DFT results

Crystal; Case; Method; Remark; Em for migration 10 Å away from the lowest-energy site [eV]
one additional Cu atom in an sp²-bonded amorphous BN network; q = +1, cell-to-cell mean; r²SCAN+rVV10 on r²SCAN geometries; "not checked against measurements; the glass is a bond-switching model; the guest binds to a flaw of the glass in some cells; may be too low, as a lower state was found"; 1.99
one excess Sn atom in methyl-terminated silicate glass (SiCOH) having 2 methyl groups per 3 Si atoms; q = 0, cell-to-cell mean; HSE06 on r²SCAN geometries; "not checked against measurements; the glass is a bond-switching model"; 2.24
an extra Cu atom in amorphous SiOₓ with x = 1.75; charge 0, mean over cells; HSE06 on r²SCAN geometries; "not checked against measurements; the glass is a bond-switching model"; 0.66
added Cu atom in a-HfO2; q = 0, cell-to-cell mean; PBEsol on r²SCAN geometries; "not checked against measurements; a learned potential made the glass; charge or spin leaves the guest in some cells; a lower path may be missing; a saddle is unconfirmed; an electronic state is unsure"; 1.72
added Ni atom in a-Al2O3; q = +1, cell-to-cell mean; DD-PBE0 on r²SCAN geometries; "not checked against measurements; a learned potential made the glass; a lower path may be missing"; 2.28
interstitial Al atom in low-density a-SiO2; q = +1, cell-to-cell mean; HSE06 on r²SCAN geometries; "not checked against measurements; the glass is a bond-switching model; an electronic state is unsure"; 2.52
added Ge atom in a-SiO2; q = 0, cell-to-cell mean; DD-PBE0 on r²SCAN geometries; "not checked against measurements; a learned potential made the glass; an electronic state is unsure"; 2.14
an extra Al atom in amorphous Y2O3; charge +3, mean over cells; PBEsol on r²SCAN geometries; "not checked against measurements; a learned potential made the glass; may be too low, as a lower state was found"; 3.56
added Li atom in a-Al2O3; q = +1, cell-to-cell mean; PBEsol on r²SCAN geometries; "not checked against measurements; a learned potential made the glass"; 1.84
an extra V atom in amorphous SiO2; charge +1, mean over cells; r²SCAN+rVV10 on r²SCAN geometries; "the same calculation in r2SCAN missed its lab check; a learned potential made the glass"; 0.82
an extra K atom in fluorosilicate glass (SiOF) with 7% F; charge +1, mean over cells; DD-PBE0 on r²SCAN geometries; "not checked against measurements; the glass is a bond-switching model"; 1.00
added Rb atom in a-SiO2; q = +1, cell-to-cell mean; HSE06 on r²SCAN geometries; "the same calculation in r2SCAN missed its lab check; a learned potential made the glass"; 1.05
an extra Rh atom in amorphous Si3N4; charge 0, mean over cells; HSE06 on r²SCAN geometries; "not checked against measurements; a learned potential made the glass; the guest binds to a flaw of the glass in some cells; a lower path may be missing"; 2.97
added Li atom in a-ZrSiO4; q = +1, cell-to-cell mean; DD-PBE0 on r²SCAN geometries; "not checked against measurements; a learned potential made the glass"; 1.03
added Al atom in a-ZrSiO4; q = +1, cell-to-cell mean; HSE06 on r²SCAN geometries; "not checked against measurements; a learned potential made the glass; charge or spin leaves the guest in some cells; an electronic state is unsure"; 3.64
an extra Na atom in amorphous SiO2 of ordinary density, built by bond switching; charge 0, mean over cells; r²SCAN+rVV10 on r²SCAN geometries; "not checked against measurements; the glass is a bond-switching model; charge or spin leaves the guest in some cells"; 0.30
added Na atom in a-In2O3; q = +1, cell-to-cell mean; DD-PBE0 on r²SCAN geometries; "not checked against measurements; a learned potential made the glass"; 2.12
added Cs atom in a-Si3N4; q = +1, cell-to-cell mean; HSE06 on r²SCAN geometries; "not checked against measurements; a learned potential made the glass; the guest binds to a flaw of the glass in some cells; a lower path may be missing"; 7.87
added Zn atom in a-Al3O3N; q = +2, cell-to-cell mean; HSE06 on r²SCAN geometries; "not checked against measurements; a learned potential made the glass; a lower path may be missing"; 2.66
interstitial Rh in organosilicate glass (SiCOH) with a methyl-to-Si ratio of 1; q = 0, cell-to-cell mean; DD-PBE0 on r²SCAN geometries; "not checked against measurements; the glass is a bond-switching model"; 1.00
interstitial Ru in amorphous SiBCN containing 8% H; q = +1, cell-to-cell mean; HSE06 on r²SCAN geometries; "not checked against measurements; the glass is a bond-switching model; the guest binds to a flaw of the glass in some cells; charge or spin leaves the guest in some cells; an electronic state is unsure"; 3.32
an extra Mg atom in amorphous Si3N4; charge 0, mean over cells; DD-PBE0 on r²SCAN geometries; "not checked against measurements; a learned potential made the glass; the guest binds to a flaw of the glass in some cells"; 3.74
extra Bi atom in FSG dielectric (SiOF) (7% F); q = 0, cell-to-cell mean; r²SCAN+rVV10 on r²SCAN geometries; "not checked against measurements; the glass is a bond-switching model; charge or spin leaves the guest in some cells"; 1.96
added Na atom in a-Si4O5N2; q = +1, cell-to-cell mean; r²SCAN+rVV10 on r²SCAN geometries; "not checked against measurements; a learned potential made the glass"; 0.90
added Li atom in a-Ta3N5; q = +1, cell-to-cell mean; DD-PBE0 on r²SCAN geometries; "not checked against measurements; a learned potential made the glass; a lower path may be missing"; 2.08
an extra Mg atom in fluorosilicate glass (SiOF) with 7% F; charge +2, mean over cells; r2SCAN; "not checked against measurements; the glass is a bond-switching model"; 1.23
added Li atom in a-La2O3; q = +1, cell-to-cell mean; HSE06 on r²SCAN geometries; "not checked against measurements; a learned potential made the glass"; 1.80
excess Ru atom in BPSG with B:P:Si = 3:2:14; q = +1, cell-to-cell mean; DD-PBE0 on r²SCAN geometries; "not checked against measurements; the glass is a bond-switching model"; 1.51
one excess Ga atom in methyl-terminated silicate glass (SiCOH) having 2 methyl groups per 3 Si atoms; q = +1, cell-to-cell mean; DD-PBE0 on r²SCAN geometries; "not checked against measurements; the glass is a bond-switching model"; 0.72
an extra Ru atom in amorphous AlN; charge 0, mean over cells; HSE06 on r²SCAN geometries; "not checked against measurements; a learned potential made the glass; charge or spin leaves the guest in some cells"; 3.31
extra lithium atom in a borosilicate glass with four B to 15 Si atoms; q = +1, cell-to-cell mean; HSE06 on r²SCAN geometries; "not checked against measurements; the glass is a bond-switching model"; 0.67
interstitial Al in OSG (SiCOH) (a quarter of bridging linkages CH2); q = +1, cell-to-cell mean; r²SCAN+rVV10 on r²SCAN geometries; "not checked against measurements; the glass is a bond-switching model; an electronic state is unsure"; 3.33